Crystal  Space group  Case  Functional  Remark  Result
CaGa₂As₂  No. 194  electrons  r2SCAN with spin–orbit coupling  The undoped crystal's own electrons and holes change the coefficient by 10 μV/K or more up to 10¹⁹ per cm³ at 600 K and up to 10¹⁹ at 900 K, and the second set's often at heavier doping and lower temperature too. Those values hang on the gap, and on giving electrons and holes the same relaxation time. r2SCAN usually makes a gap too narrow. HSE06 gives these bands a gap of 0.47 eV  thermopower at 300 K for a doping level of 1e+18 cm⁻³ -404 μV K⁻¹; thermopower at 300 K for a doping level of 1e+19 cm⁻³ -216 μV K⁻¹; thermopower at 300 K for a doping level of 1e+20 cm⁻³ -77 μV K⁻¹; thermopower at 300 K for a doping level of 1e+21 cm⁻³ -48 μV K⁻¹
Cs2Hg3S4  Ibam  holes  HSE06 with spin–orbit coupling  The holes are so heavy that they may hop rather than move in bands, which the calculation assumes  thermopower at 300 K for a doping level of 1e+18 cm⁻³ 718 μV K⁻¹; thermopower at 300 K for a doping level of 1e+19 cm⁻³ 520 μV K⁻¹; thermopower at 300 K for a doping level of 1e+20 cm⁻³ 325 μV K⁻¹; thermopower at 300 K for a doping level of 1e+21 cm⁻³ 154 μV K⁻¹
Li3DySb2  P-3m1  holes  r2SCAN with spin–orbit coupling  The undoped crystal's own electrons and holes change the coefficient by 10 μV/K or more up to 10¹⁹ per cm³ at 300 K, up to 10²⁰ at 600 K and up to 10²⁰ at 900 K, and the second set's often at heavier doping and lower temperature too. Those values, of which some even have their sign reversed, hang on the overlap, and on giving electrons and holes the same relaxation time. r2SCAN can close a real gap. In the DFT code and without spin-orbit coupling, HSE06 gives these bands a gap of 0.12 eV  thermopower at 300 K for a doping level of 1e+18 cm⁻³ -35 μV K⁻¹; thermopower at 300 K for a doping level of 1e+19 cm⁻³ -16 μV K⁻¹; thermopower at 300 K for a doping level of 1e+20 cm⁻³ 45 μV K⁻¹
YSc₂In₃Se₆  No. 12  holes  r2SCAN with spin–orbit coupling  The undoped crystal's own electrons and holes change the coefficient by 10 μV/K or more up to 10¹⁸ per cm³ at 600 K and up to 10¹⁹ at 900 K, and the second set's often at heavier doping and lower temperature too. Those values hang on the gap, and on giving electrons and holes the same relaxation time. r2SCAN usually makes a gap too narrow  thermopower at 300 K for a doping level of 1e+18 cm⁻³ 317 μV K⁻¹; thermopower at 300 K for a doping level of 1e+19 cm⁻³ 139 μV K⁻¹; thermopower at 300 K for a doping level of 1e+20 cm⁻³ 39 μV K⁻¹
In(NH3)(NH2)F2  P21/c  holes  r2SCAN with spin–orbit coupling  -  thermopower at 300 K for a doping level of 1e+18 cm⁻³ 667 μV K⁻¹; thermopower at 300 K for a doping level of 1e+19 cm⁻³ 469 μV K⁻¹; thermopower at 300 K for a doping level of 1e+20 cm⁻³ 273 μV K⁻¹; thermopower at 300 K for a doping level of 1e+21 cm⁻³ 90 μV K⁻¹
Cu₂HgSnSe₃S  No. 8  electrons  r2SCAN with spin–orbit coupling  The undoped crystal's own electrons and holes change the coefficient by 10 μV/K or more up to 10¹⁸ per cm³ at 300 K, up to 10¹⁹ at 600 K and up to 10²⁰ at 900 K, and the second set's often at heavier doping and lower temperature too. Those values hang on the gap, and on giving electrons and holes the same relaxation time. r2SCAN can close a real gap. HSE06 gives these bands a gap of 0.40 eV  thermopower at 300 K for a doping level of 1e+18 cm⁻³ -68 μV K⁻¹; thermopower at 300 K for a doping level of 1e+19 cm⁻³ -72 μV K⁻¹; thermopower at 300 K for a doping level of 1e+20 cm⁻³ -54 μV K⁻¹
ZnIn2TeS3  P1  holes  r2SCAN with spin–orbit coupling  -  thermopower at 300 K for a doping level of 1e+18 cm⁻³ 469 μV K⁻¹; thermopower at 300 K for a doping level of 1e+19 cm⁻³ 278 μV K⁻¹; thermopower at 300 K for a doping level of 1e+20 cm⁻³ 128 μV K⁻¹; thermopower at 300 K for a doping level of 1e+21 cm⁻³ 56 μV K⁻¹
C₆H₁₈O₈P₂Zn  No. 15  electrons  r2SCAN with spin–orbit coupling  -  thermopower at 300 K for a doping level of 1e+18 cm⁻³ -558 μV K⁻¹; thermopower at 300 K for a doping level of 1e+19 cm⁻³ -361 μV K⁻¹; thermopower at 300 K for a doping level of 1e+20 cm⁻³ -168 μV K⁻¹; thermopower at 300 K for a doping level of 1e+21 cm⁻³ -26 μV K⁻¹